Task: estimate the r²SCAN+rVV10 result for Ce2NaK3S6 (C2/m, No. 12).
Answer: minimum Ce–S interatomic distance 2.74 angstrom, minimum Na–S interatomic distance 2.92 angstrom and minimum K–S interatomic distance 3.08 angstrom

Task: estimate the DFT-r2SCAN result for Hf2NbSb (P4/mmm).
Answer: minimum Hf–Nb interatomic distance 2.99 angstrom and minimum Hf–Sb interatomic distance 3.02 angstrom